Simulation summary

tetrataenite (FeNi), (101) face by r²SCAN → adsorption energy of the undissociated N2 molecule with the r²SCAN meta-GGA -0.31 eV